Calculated properties

orthorhombic As2Se3 [Pnma, #62], substitutional germanium impurity at the arsenic site (GeAs), 4c site (0.05, 0.25, 0.17) by DD-RSH-CAM (remark: The perfect crystal gains by a distortion that a defect or a carrier set off in another calculation, so it is probably unstable at 0 K, and these numbers are for the undistorted form) -> charge-state transition level (1-/1+) referenced to the VBM 0.57 eV, charge-state transition level (1-/1+) under the CBM 0.63 eV
BaSi4O9 [P-6c2], Si vacancy, site 6k at 0.45 0.03 0.25, in the growth that favours it most by r2SCAN with HSE06 band edges -> formation energy (EF = Eg/2) 4.65 eV
tetragonal Y2Mo3O12 [P-42_1m, #113], substitutional europium impurity at the yttrium site (EuY) by r2SCAN with HSE06 band edges -> zero-phonon transition energy for hole capture by the q = -1 defect 3.63 eV, E_rel (h⁺ capture at q = -1) 0.54 eV, avg. phonon energy (h⁺ capture at q = -1) 75 meV, lower-bound estimate of the Huang–Rhys parameter S for hole trapping in charge state -1 7.1, crossing-point barrier for nonradiative multiphonon hole capture by the center in charge state -1 4.46 eV, photoluminescence peak energy for radiative recombination of a valence-band hole with the defect in charge state -1 3.09 eV
Cs2KFeF6 [Fm-3m], (100) surface, ending in half a plane of Cs over F, from the bulk band edges by r2SCAN+U -> EA 1.8 eV
triclinic BaZnP2O7 [P-1, #2], substitutional nitrogen impurity at the oxygen site (NO), 2i site at (0.27, 0.63, 0.09) by r2SCAN with HSE06 band edges -> number of unpaired electrons in the +1 charge state 0.00, number of unpaired electrons in the 0 charge state 1, number of unpaired electrons in the -1 charge state 0.00
sapphire (Al2O3), neutral aluminum vacancy (VAl), aluminum-rich environment by r²SCAN -> ΔEf 13.0 eV
hexagonal Y3CuSiS7 [P6_3, #173], copper-on-silicon antisite (CuSi) by r2SCAN with HSE06 band edges (remark: further charges may be stable) -> charge-state transition level (3-/2-) referenced to the VBM 1.64 eV, charge-state transition level (3-/2-) under the CBM 1.11 eV
chalcopyrite BCuS2, single B ↔ Cu site swap, charge: 0 by r²SCAN -> site-exchange energy for two neighboring atoms 2.48 eV
AlN, interstitial indium (In_{i}) diffusion, +3 charge state by CCSD(T) embedded in RPA+ (remark: r2SCAN's barrier changed by +0.38 eV from the smaller supercell to the larger, so it may not be converged in the cell's size; In r2SCAN a form with the displaced host atom further from the guest, or the host further rearranged, lies up to 0.3 eV below the lowest compact form; r2SCAN's value in the smaller cell, where this and the later corrections are taken, differs from the larger cell's by 0.31 eV; this method missed its lab check) -> E_mig (within the (0 0 1) plane) 2.06 eV
monoclinic HfO2 [P21/c], Ca on Hf's site next to Ta on Hf's site by r²SCAN -> association energy (> 0 is attractive) for (Ca_{Hf}–Ta_{Hf})′ from Ca_{Hf}′′ + Ta_{Hf}^{•} 0.59 eV, association energy (> 0 is attractive) for (Ca_{Hf}–Ta_{Hf})′′ from Ca_{Hf}′′ + Ta_{Hf}^{×} 0.17 eV, association energy (> 0 is attractive) for (Ca_{Hf}–Ta_{Hf})′′′ from Ca_{Hf}′′ + Ta_{Hf}′ -0.27 eV
Mn2Si(P2O7)2 [C2/c], (001) surface, ending in O over O and P, from the bulk band edges by HSE06 -> EA 2.9 eV
hexagonal TbZnSn [P6_3/mmc, #194], (10-10) surface, terminated by 0.5 Tb (out of 2 Tb) over Zn (out of ZnSn), Sn (out of ZnSn), 1.5 Tb (out of 2 Tb) and ZnSn by r²SCAN -> tensile surface stress τ averaged over in-plane directions 0.9 N/m
monoclinic GeSiSe3 [C2/m, #12], interstitial hydrogen (H_{i}), growth conditions most conducive to defect formation by r2SCAN+rVV10 with HSE06 band edges -> formation energy (EF = Eg/2) 1.44 eV
rhombohedral BaPbF6 [R-3, #148], substitutional sulfur impurity at the fluorine site (SF) by r2SCAN with HSE06 band edges (remark: further charges may be stable) -> zero-phonon transition energy for hole capture by the q = -1 defect 4.11 eV, E_rel (h⁺ capture at q = -1) 1.61 eV, avg. phonon energy (h⁺ capture at q = -1) 29 meV, lower-bound estimate of the Huang–Rhys parameter S for hole trapping in charge state -1 56.1, crossing-point barrier for nonradiative multiphonon hole capture by the center in charge state -1 0.98 eV, photoluminescence peak energy for radiative recombination of a valence-band hole with the defect in charge state -1 2.50 eV
tetragonal LiUN2 [I4_1/amd, #141], (101) surface, terminated by Li over N by r²SCAN -> tensile surface stress τ averaged over in-plane directions 1.6 N/m
rhombohedral ScRhF6 [R-3, #148], rhodium self-interstitial (Rh_{i}) by DD-RSH-CAM (remark: further charges may be stable) -> charge-state transition level (1-/0) referenced to the VBM 7.71 eV, charge-state transition level (1-/0) under the CBM 0.50 eV